We ran HSE12 on the (010) surface of ZnBeTe2 (Pna2_1, #33) (4.1 Å thick layer) and found that its computed band gap is 3.81 eV.
We ran optPBE-vdW on a neutral vacant Fe site (next to 2 Fe, 2 Mn and 8 Ni) in Ni5PdFe4Mn2 (P2/m, #10) (24-atom supercell, referenced to the pure elements) (remark: doubtful: it includes the strain energy of another functional's geometry) and found that its defect formation energy is 1.25 eV.
We ran r²SCAN on a neutral Pt vacancy in PtAg7 (Fm-3m) (32-atom cell) and found that its density of states within about 0.4 eV of the Fermi level is 0.263 states/eV per atom.
We ran TASK on TiHfSe3Te (P2_1/m, #11) (remark: doubtful: the average over energy may be far from the value at the Fermi level itself, and can even change the other way) and found that its density of states within about 0.4 eV of the Fermi level is 0.276 states/eV per atom.
When the (100) surface of Ca5Sr4Ba4 (I4/m, #87) (22.2 Å thick layer) is calculated with HSE, the density of states within about 0.2 eV of the Fermi level is 1.103 states/eV per atom.
When the (0001) surface of Co2Ir2Ru (R-3m, #166) (10.5 Å thick layer) is calculated with BEEF-vdW (remark: doubtful: it includes the strain energy of another functional's geometry), the surface energy is 1.85 J/m2.
When Sn3InIr2Ca2 (Cm, #8) is calculated with r²SCAN, the shortest distance between two atoms is 2.712 Å.
When the (100) surface of AuPd2Y2 (P4/mbm, #127) (7.4 Å thick layer) is calculated with N12-SX, the work function is 3.02 eV.